Calculated properties

compound  system  functional  remark  result
T-phase (P42/nmc) ZrO2 (001) film with 6 layers of metal ions and vacuum on both sides  3 adsorbed H2O per face per 26 Å² surface unit cell, indices based on a 3.6 × 3.6 × 5.2 Å unit cell  HSE06 on r2SCAN+rVV10 geometries  not checked against measurements; the film left that phase as it relaxed, and what it became depends on the search; some molecules are loosely bound and turn easily; sensitive to the arrangement of H  magnitude of the difference between its faces' vacuum levels 0.19 eV
unsupported (100) nanosheet comprising 6 cationic layers of antipolar Pbca-HfO2  2 adsorbed HCl per face per 26 Å² surface unit cell, indices based on a 10.0 × 5.2 × 5.0 Å unit cell  r2SCAN+rVV10  not checked against measurements; sensitive to the arrangement of H  magnitude of the difference between its faces' vacuum levels 0.00 eV; change in ionisation energy from the bare film (from the bulk band edge, mean of both faces) 0.90 eV
free-standing (-111) slab of monoclinic (P21/c) Hf0.5Zr0.5O2 with 5 cation layers  cations ordered in alternating Hf and Zr planes, 1 H2O per surface, in-plane cell area 44 Å²  r2SCAN on r2SCAN+rVV10 geometries  not checked against measurements; sensitive to the arrangement of H  magnitude of the difference between its faces' vacuum levels 0.57 eV
freestanding (001)-oriented rutile TiO2 (P42/mnm) film 10 cation layers thick  8 adsorbed H2O per face in a 2×2 cell (84 Å²)  PBEsol on r2SCAN+rVV10 geometries  not checked against measurements; sensitive to the arrangement of H  magnitude of the difference between its faces' vacuum levels 0.01 eV